DFT results

r2SCAN+SOC gives a (11$\bar{2}$0) slab of CaSrNF (R3m) (7.2 Å film) a surface formation energy of 1.06 J/m².
HSE06 predicts that tetragonal zircon bismuth vanadate has a theoretical largest E$_g$ near the Fermi energy of 3.743 eV and a theoretical energy gap between occupied and unoccupied states of 3.743 eV.
PBEsol gives a (11$\bar{2}$0)-oriented film of GdB$_2$ (gadolinium diboride) (about 8 Å thick, with Y for the outermost Gd) a D(E) averaged from about 0.2 eV below to about 0.2 eV above E$_F$ of 0.414 states/eV per atom, a DOS spin polarization near E$_F$ of -23.90 % and a maximum site-projected spin moment of 6.990 μ_B.
r2SCAN gives HgCdTe$_2$ (P3m1) a cell parameter a of 4.637 Å and a c-axis lattice parameter of 22.83 Å.
r2SCAN+SOC gives substitutional Pd on the Pt site (Pd$_{Pt}$) (site 1 of 2) in Pt$_3$Nb (I4/mmm) (3.7% Pd) a D(E) averaged from about 0.4 eV below to about 0.4 eV above E$_F$ of 0.520 states/eV per atom.
MACE-MPA-0 (machine-learned potential) predicts that the (010) surface of Ag3Zn3Al2 (C2/m) (6.9 Å film) has a surface formation energy of 0.67 J/m².
PET-OMat-S (machine-learned potential) predicts that RbAgInCl6 (C2) has a ΔH$_f$ of -1.25 eV/atom.
PBEsol gives Nb2V3Ru3 (Cmmm) a ΔH$_f$ of -0.23 eV/atom.
HISS gives GaAl4N2P3 (I-4m2) a theoretical lowest direct bandgap of 1.007 eV.
rVV10 predicts that AsTe$_2$ (P2$_1$) has a D(E) averaged from about 0.4 eV below to about 0.4 eV above E$_F$ of 0.375 states/eV per atom.
r2SCAN+SOC gives substitutional Pt on the Pd site (Pt$_{Pd}$) (site 2 of 3) in Al$_3$Pd$_4$La$_2$Si (P$\bar{4}$m2) (1 in 16) a D(E) averaged from about 0.4 eV below to about 0.4 eV above E$_F$ of 0.589 states/eV per atom.
PBEsol predicts that PtNi3Ge2 (P4mm) has a ΔH$_f$ of -0.36 eV/atom.
r2SCAN predicts that substitutional Pd on the Li site (Pd$_{Li}$) in hexagonal lithium manganese borate (1 in 6) (remark: not the ground state) has a cell parameter a of 8.185 Å, a c-axis lattice parameter of 3.163 Å, an average distance from the dopant site to its 4 nearest neighbors of 2.258 Å and a volume change per atom of 2.552 %.
HSE06 predicts that Sn$_2$Nb (Fddd) has a D(E) averaged from about 0.4 eV below to about 0.4 eV above E$_F$ of 0.410 states/eV per atom.
r2SCAN predicts that GaCuHfSc (F$\bar{4}$3m) has a V/N of 17.6 Å^3/atom.
PBEsol predicts that Pb substituting for Ca (site 2 of 2) in Ca3V2O8 (C2/m) (1 in 12) has a substitution energy of 4.40 eV.
HSE06 gives ZrTaNi2Ge4 (P4mm, no. 99) a theoretical electronic band gap of 0.00 eV.
SevenNet-l3i5 (machine-learned potential) gives W$_3$TaGeSi$_7$ (P4mm) an elastic tensor component C$_{44}$ of 106.3 GPa and an isotropic Poisson ratio (VRH) of 0.310.
In the lab, Co3Ti2Ge (P63/mmc) shows a = 4.867, c = 7.59 Å (MgZn2 type, x-ray diffraction). r2SCAN gives Co$_3$Ti$_2$Ge (P6$_3$/mmc) a cell parameter a of 4.819 Å and a c-axis lattice parameter of 7.432 Å.
r2SCAN predicts that a (010) slab of Sn$_2$Pb$_2$MgSe$_5$ (Imm2) (12.0 Å film) has a surface formation energy of 0.12 J/m².
HSE06 predicts that RhLiTlKF$_6$ (F$\bar{4}$3m) has a V/N of 13.9 Å^3/atom.
MACE-MPA-0 (machine-learned potential) predicts that a (110) slab of CoPTe (P2$_1$/c) (12.2 Å film) has a surface formation energy of 0.87 J/m².
LDA predicts that Al$_2$Cu$_4$Ti$_3$ (P$\bar{3}$m1) has a theoretical electronic band gap of 0.00 eV.
HSE06 gives a (100)-oriented film of AgCsBr$_2$ (about 10 Å thick) an ionisation energy of 6.14 eV.
HSE06 predicts that Ga6AlCN6 (C2221) (far pair) (remark: doubtful: the moment doesn't fit the electron count, so bands are partly filled on this k-mesh) has a theoretical largest E$_g$ near the Fermi energy of 2.571 eV, a theoretical energy gap between occupied and unoccupied states of 0.000 eV, a net spin magnetic moment per cell of 0.667 μ_B and a maximum site-projected spin moment of 0.145 μ_B.
HSE06 predicts that a neutral N interstitial (N$_{i}$) in TiHf$_3$C$_2$N$_2$ (C2/m) (48-atom cell, from the pure elements) (remark: doubtful: it includes the strain energy of another functional's geometry) has an energy of formation of 3.74 eV.
LDA predicts that Fe$_2$MnSi (Fm$\bar{3}$m) has a D(E) averaged from about 0.4 eV below to about 0.4 eV above E$_F$ of 0.901 states/eV per atom, a DOS spin polarization near E$_F$ of 77.82 % and a maximum site-projected spin moment of 2.333 μ_B.
HSEsol predicts that OsGe (P2$_1$3) has a theoretical electronic band gap of 0.94 eV.
LDA gives the (110) surface of La3NTeSe (P21/m) (3.8 Å film) an electron work function of 2.89 eV.
r2SCAN predicts that Na3LiB4C4 (P-6m2) has a V/N of 9.1 Å^3/atom.
vdW-DF-cx predicts that IrHgCl$_6$ (C2) has a net spin moment of 0.00 μB per atom.
HSE06 predicts that Y substituting for Ba (site 1 of 2) in Ba3ScIr2O9 (P-3m1) (1 in 6) (remark: doubtful) has a net spin magnetic moment per cell of 3 μ_B and a maximum site-projected spin moment of 1.029 μ_B.